At the DFT-r2SCAN level, monoclinic GaMoO2 in P2/c, No. 13 shows a net spin moment of 0.00 Bohr magnetons per atom.